Computed values

We ran HSE06 on r2SCAN+rVV10 geometries on a CuInP2S6-type monolayer of CuBiP2Se6 in its polar form (the polar form is taken with its dipole pointing up, in an applied vertical field D/ε0, positive upward, atoms held fixed) (remark: not checked against measurements) and found that its calculated band-gap energy at -2 V/nm is 2.227 eV, its calculated band-gap energy at 0 V/nm is 2.241 eV and its calculated band-gap energy at 2 V/nm is 2.254 eV.